Calculations on KSnF3 [P-1] with r2SCAN meta-GGA yield a bulk modulus of 19 GPa.

Calculations on GaSnIrS2 [Cm] with r2SCAN meta-GGA yield a formation energy of -0.56 eV/atom.

Calculations on Rh8Sn [I4/mmm] with r2SCAN meta-GGA yield a field gradient Vzz (Sn) of 1.94 ×10²¹ V/m² and a field gradient's asymmetry (Sn) of 0.00.

With r2SCAN meta-GGA, we obtain for VNiPt2 [Pmmn] a quadrupole coupling size (Ni) of 10.2 MHz and a highest NQR line (Ni) of 5.44 MHz.